{"formula": "V_O near the interface of SiO2 on Si0.75Ge0.25(001), Si0.75Ge0.25 lattice-matched in plane to Si", "case": "within a-SiO2, 5.6 Å beyond interface 2, first shell of 2 Si", "xc": "HISS", "remark": "one site in one model; shallow levels aren't counted", "q (E_VBM ≤ EF ≤ E_CBM, Si0.75Ge0.25) [e]": 0.00}
{"formula": "second intermediate in the aqueous cleavage of the Si-N bond of Si(OH)3-N(CH3)2 (a cluster model of SiCN) by water (helped by H3PO4)", "case": "3 further explicit waters, etchant at 1 mol/L, associative path; at this point: adduct", "xc": "ωB97M-V/SMD//B3LYP-D4", "Si-N WBO (bond to leaving group)": 0.40, "intrinsic atomic orbital (IAO) charge on the Si center [e]": 1.85, "IAO partial charge of the leaving nitrogen atom [e]": -0.47}